Computed values

Cr₄MnCdSe₈ (space group F-43m) / DFT-PBEsol / formation energy -0.46 eV per atom